Calculated properties

Compound  Case  Theory  Remark  Intensity-weighted band centre (harmonic) [cm-1]  Harmonic vibrational frequency upon H-to-D isotopic substitution [cm-1]
H/Si(110) (H-capped everywhere but the reacting site)  band of the bend of SiH bonded to three Si (8 modes per cell) at the reacting site after the step SiHCl3(g) → SiCl3* + H* (at two bonded surface atoms (bare Si and bare Si)), in-plane cell area of 1.3 nm²  r2SCAN+rVV10  the product may have lower forms  633  473